{"compound": "Ni4SnSiO8", "space_group": "F-43m, #216", "system": "at 2 GPa", "method": "HSE06", "remark": "without LO-TO splitting", "top zone-centre optical mode [cm⁻¹]": 801}
{"compound": "CsRbHCl", "space_group": "R3m, #160", "system": "+1.6% biaxial strain in the (0001) plane, other dimensions held", "method": "LC-ωPBE", "computed lowest direct band-gap energy E_dir [eV]": 9.660, "strain energy [meV per atom]": 1.396, "direction-averaged in-plane stress σip (positive for tension) [GPa]": 0.386}
{"compound": "intermetallic TiCu2", "space_group": "P6/mmm, #191", "method": "PET-OMAD-S (machine-learned potential)", "shear modulus (VRH average) [GPa]": 52.63, "VRH Young's modulus [GPa]": 139.9, "C11 [GPa]": 253.1, "C12 [GPa]": 113.2, "C13 [GPa]": 70.33, "C33 [GPa]": 225.4}
{"compound": "intermetallic TaMn", "space_group": "Pm-3m, #221", "method": "PBEsol", "remark": "without LO-TO splitting", "top zone-centre optical mode [cm⁻¹]": 228}
{"compound": "yttrium gallium germanide (YGaGe2)", "space_group": "P4/mmm, #123", "method": "r2SCAN", "mean atomic volume [Å^3/atom]": 19.6}
{"compound": "SiH3Br", "space_group": "Cmc2_1, #36", "system": "at 4 GPa", "method": "MACE-MPA-0+D3(BJ) (machine-learned potential)", "mean atomic volume [Å^3/atom]": 13.8}
{"compound": "palladium oxide (PdO2)", "space_group": "R-3m, #166", "system": "on the lattice of NiO2", "method": "r2SCAN+rVV10", "computed bandgap [eV]": 1.46}
{"compound": "TaMo6", "space_group": "R-3m", "system": "-1% biaxial strain in the (0001) plane", "method": "HSE06", "computed bandgap [eV]": 0.00}
{"compound": "Tl2PdHgI6", "space_group": "C2/m", "method": "SevenNet-l3i5 (machine-learned potential)", "incompressibility [GPa]": 7}
{"compound": "GaAl2BSb4", "space_group": "Amm2, #38", "method": "r2SCAN", "E_f [eV per atom]": 0.02}
{"compound": "B11 TiAu", "space_group": "P4/nmm", "system": "+3.38% shear strain between [110] and [001]", "method": "HSE12", "computed bandgap [eV]": 0.00}
{"compound": "Ce2O2Te", "space_group": "P-3m1, #164", "method": "r2SCAN", "E_f [eV per atom]": -3.15}